Calculations on a Fe_Ga-Cd_Ga pair in hexagonal GaN (charge 0, spin 2, about C1 symmetry, nucleus: Ga with 4 N at 1.93 to 1.98 Å, 3.18 Å from the atom with the most spin) with HSE06 (remark: the isotropic part lacks core polarization) yield an isotropic ⁶⁹Ga hyperfine coupling a of 12.5 MHz and an axial ⁶⁹Ga hyperfine coupling b (A∥ = a + 2b) of 1.46 MHz.